With mBEEF, we obtain for CO2 in P42/mnm (at 4 GPa) (remark: doubtful) a reciprocal of the direction-averaged inverse hole effective mass of 2.366 m₀.

With vdW-DF3-opt1, we obtain for vanadium aluminum carbide MAX phase in P6_3/mmc a density of electronic states g(E) within roughly 0.2 eV on either side of the Fermi level of 0.567 states/eV per atom.